{"compound": "COS", "space_group": "R3m", "system": "at 3 GPa", "method": "HSE06+D3", "change in volume [%]": -23.81}
{"compound": "chromium(III) nitride", "space_group": "No. 139", "system": "(110) in-plane biaxial strain of +2%", "method": "DFT-PBEsol", "net magnetic moment [μB/atom]": 0.00}